1. free-standing monolayer h-BN with a Stone-Wales defect and one adsorbed Pb atom, at the top of the penetration barrier: r2SCAN+rVV10 (remark: the atom heals the defect) height above the sheet's mid-plane 0.41 Å, Bader charge of Pb 1.20 e, Hirshfeld moment of Pb 0.00 μB, net spin moment 0 μB, shortest Pb-N distance 2.04 Å, deformation energy of the sheet 6.48 eV